{"compound": "rutile SnO2", "space_group": "P42/mnm", "method": "hybrid DFT (HSE06)", "calculated bandgap energy [eV]": 2.71, "experiment": "band gap = 3.7 eV (rutile, 0 K)"}
{"compound": "ZnTe", "space_group": "F-43m", "method": "HSE06@PBE", "calculated bandgap energy [eV]": 1.90, "experiment": "band gap = 2.28 eV (cubic, 300 K, direct)"}